Computed values

crystal; space group; system; theory; remark; electron affinity χ [eV]; expt.
Mg3ZnO4 (11-20) surface; #166; 6.0 Å thin film; LDA; -; 3.78; -
HfMoO5 (010) surface; #8; 3.8 Å thin film; HSE06@PBE; -; 3.67; -
MgZn2S3 (11-20) surface; #156; 7.7 Å thin film; LDA; -; 3.30; -
W2S3Te; Pmn21; sheet, 1 layer; LDA; doubtful; 4.43; -
Ga4AlSb5 (11-20) surface; #160; 4.4 Å thin film; PBE; -; 3.86; -
Ge2N2O; Cmc21; (010) surface, 11.7 Å film; PBE; -; 4.89; -
InAl2PAs2; Cm; (010) surface, 6.1 Å film; HSE06@PBE; -; 4.68; -
CdI2-type HfSe2; -; free-standing 2D crystal, 3-layer slab; PBE+D3(BJ); -; 5.07; -
MoSSe; #12; free-standing 2D crystal, layer number N = 1; PBE+D3(BJ); -; 3.89; -
Al3PAs2 (010) surface; #9; 17.9 Å thin film; PBEsol; -; 4.56; -
KO3Br (11-20) surface; #160; 12.1 Å thin film; PBE; -; 2.24; -
Ge5Si (100) surface; #119; 4.0 Å thick hydrogen-passivated film; PBE; -; 3.13; -
t-HfO2 (100) surface; -; 3.6 Å thin film; PBEsol; -; 2.26; HfO2 (phase not stated): electron affinity = 2.7 eV
TlGaTe2 (101) surface; #140; 7.9 Å thin film; PBE; -; 3.73; -
skippenite (Bi2Se2Te); #166; free-standing 2D crystal, 2-layer slab; PBE+D3(BJ); -; 4.77; -
Ge3Si (11-20) surface; #156; 6.0 Å thick hydrogen-passivated film; SCAN; -; 3.10; -
Ga2NP (100) surface; #31; 5.2 Å thin film; PBEsol; -; 4.11; -
ScSbSeTe2; -; sheet; SCAN; -; 4.26; -
Bi2InSbTe6; #8; free-standing 2D crystal, layer number N = 1; PBE+D3(BJ); doubtful; 4.74; -
MgZnO2 (11-20) surface; #156; 4.9 Å thin film; r²SCAN; -; 3.09; -
CsRbGeF6 (110) surface; #216; 9.5 Å thin film; PBE; -; 2.33; -
MgZn2O3 (11-20) surface; #156; 8.2 Å thin film; r²SCAN+D3(BJ)-ATM; -; 3.60; -
As4S3Se3; Cm; sheet, 3 layers; PBE0@PBE; doubtful; 3.71; -
Ga3AlN2P2 (010) surface; #8; 8.8 Å thin film; HSE06@PBE; -; 3.65; -